Q: What does PBEsol give for tetragonal Cr5B4 (space group P42/mmc)?
A: The formation energy is -0.49 eV per atom.

Task: estimate the r2SCAN result for trigonal TaHfLaO6 (space group P312).
Answer: formation energy -3.58 eV per atom

Task: estimate the r2SCAN+rVV10 result for In3Bi (space group I-42d).
Answer: formation energy 0.02 eV per atom

Task: estimate the r2SCAN+rVV10 result for trigonal Sn3AlCa4NaTe4O24 (space group P312).
Answer: formation energy -2.10 eV per atom